Calculated properties

| Formula | Symmetry | Case | Method | Remark | Result |
|---|---|---|---|---|---|
| scandium orthotantalate | Pnc2 | positive charge carriers (holes) | HSE06 with spin–orbit coupling | - | Seebeck coefficient at 600 K (doping 1e+18 per cm³) 838 μV/K; Seebeck coefficient at 600 K (doping 1e+19 per cm³) 639 μV/K; Seebeck coefficient at 600 K (doping 1e+20 per cm³) 441 μV/K; Seebeck coefficient at 600 K (doping 1e+21 per cm³) 247 μV/K |
| LaCuHf₂N₄ | Cmcm | at 300 K | r²SCAN | - | lattice thermal conductivity 5.3 W/(m K); isotopically pure lattice thermal conductivity 5.3 W/(m K); lattice thermal conductivity in 100 nm grains 3.8 W/(m K); lattice thermal diffusivity 2.0 mm²/s; isochoric heat capacity 2.64 MJ/(m³ K); heat capacity weighted anharmonic linewidth percent of frequency 2.5 |
| erbium oxysulphide | P3̄m1 | at 300 K | r²SCAN | - | frequency below which heat is carried (50%) 70 cm-1; frequency below which heat is carried (90%) 148 cm-1 |
| Ca₃HfZr₂N₆ | C2/m | - | HSE06 with spin–orbit coupling | - | undoped Seebeck coefficient (900 K) -305 μV/K |
| YWO₄ | C2 | - | r2SCAN+U | - | energy above hull 46 meV/atom; density 7.63 g/cm³ |
| Ba₃YRhO₆ | R3̄c | at 300 K | r²SCAN | - | median free path (heat carriers) 32 nm; median speed (heat carriers) 2.7 km/s; median lifetime (heat carriers) 11 ps |
| Pb2O3 | R-3 | holes | HSE06 with spin–orbit coupling | - | highest power factor over relaxation time (300 K) 22 ×10¹⁰ W/(m K² s); highest power factor over relaxation time (600 K) 39 ×10¹⁰ W/(m K² s); highest power factor over relaxation time (900 K) 47 ×10¹⁰ W/(m K² s) |
| NaSrAs | P6̄2m | at 300 K | r2SCAN+rVV10 | - | lattice thermal conductivity (a) 2.5 W/(m K); lattice thermal conductivity (b) 2.5 W/(m K); lattice thermal conductivity (c) 3.3 W/(m K) |
| CaCu5-type YCu₅ | P6/mmm | - | r²SCAN | without LO-TO splitting | highest zone-center phonon frequency 270 cm⁻¹ |
| La₅GaTe₈ | I4̄ | n-type conduction | r2SCAN with spin–orbit coupling | The undoped crystal's own electrons and holes change the coefficient by 10 μV/K or more up to 10¹⁸ per cm³ at 900 K, and the second set's often at heavier doping and lower temperature too. Those values hang on the gap, and on giving electrons and holes the same relaxation time. r2SCAN usually makes a gap too narrow. HSE06 gives these bands a gap of 1.38 eV | highest power factor over relaxation time (with a coefficient of at least 100 microvolt per K, 300 K) 2.9 ×10¹⁰ W/(m K² s) |
| BaLaMgRuO₆ | I4̄ | - | r²SCAN | has imaginary modes; without LO-TO splitting | highest zone-center phonon frequency 728 cm⁻¹ |
| Cu₂SiSe₂S | Cmc2₁ | - | r2SCAN with spin–orbit coupling | The undoped crystal's own electrons and holes change the coefficient by 10 μV/K or more up to 10¹⁸ per cm³ at 900 K, and the second set's often at heavier doping and lower temperature too. Those values hang on the gap, and on giving electrons and holes the same relaxation time. r2SCAN usually makes a gap too narrow. HSE06 gives these bands a gap of 1.87 eV | undoped Seebeck coefficient (600 K) -290 μV/K; undoped Seebeck coefficient (900 K) -163 μV/K |